Computed values

Rb2KMg2F7 [I4/mmm, #139] by r²SCAN => non-SOC r2SCAN band gap 7.52 eV
SrAg2InF8 [P-1] by r²SCAN shifted to the HSE06 gap => photon energy hν at the 10 per micron onset of direct absorption 0.51 eV, absorption coefficient at 589 nm from direct transitions 1.0 per μm, η_max of an ideal 0.5 μm thick solar cell (direct transitions only) 7.3 %